Simulation summary

* LiYCl4 [No. 12]: r²SCAN+D3(BJ) ΔHf -2.47 eV/atom
* In3Al4Sb7 [No. 160]: vdW-DF-cx (remark: doubtful: it includes the strain energy of another functional's geometry) ΔHf -0.07 eV/atom
* HfSeH2 [No. 107]: r²SCAN ΔHf -0.82 eV/atom
* NaRhTe2 [No. 166]: r²SCAN ΔHf -0.68 eV/atom
* AlPSSe3 [No. 1]: DFT-LDA (remark: doubtful: it includes the strain energy of another functional's geometry) ΔHf -0.41 eV/atom
* CaCu2O3 [No. 65]: GGA-PBEsol ΔHf -1.39 eV/atom
* CaCdPH [R-3m]: SOGGA11 ΔHf -0.57 eV/atom
* Cd4SeTe3 [No. 65]: r²SCAN+SOC (remark: doubtful: it includes the strain energy of another functional's geometry) ΔHf -0.44 eV/atom
* InGa6P5As2 [No. 160]: optB86b-vdW (remark: doubtful: it includes the strain energy of another functional's geometry) ΔHf -0.32 eV/atom
* Nb2MoPd [No. 123]: r²SCAN ΔHf -0.16 eV/atom
* PbHg2TeSSe [No. 4]: r²SCAN ΔHf -0.28 eV/atom
* CuHf2Bi3 [P-4m2]: WC (remark: doubtful: it includes the strain energy of another functional's geometry) ΔHf -0.12 eV/atom
* Hf3VN4 [No. 47]: GGA-PBEsol ΔHf -1.66 eV/atom
* HfW4VN6 [No. 156]: HSE (remark: not the ground state; doubtful: it includes the strain energy of another functional's geometry) ΔHf -0.22 eV/atom
* GeTe [No. 63]: r²SCAN+rVV10 ΔHf -0.01 eV/atom [measured: GeTe (R3m): formation enthalpy -7.8 kcal/mol, or -0.169 eV/atom (298 K)]
* La2Cu2I [P-6m2]: HSE (remark: doubtful: it includes the strain energy of another functional's geometry) ΔHf -0.67 eV/atom